{"formula": "interstitial C at the asymmetric Σ51 (1 -4 0)/(-10 -2 7) GB (48.9°) in bcc Mo", "case": "site ranked 64 of 123 from the most stable by a learned potential, 0.81 solute atoms per nm²", "xc": "RPBE", "remark": "not checked against measurements", "impurity segregation energy from the most stable site in the molybdenum bulk (negative if the impurity is bound) [eV]": -0.85}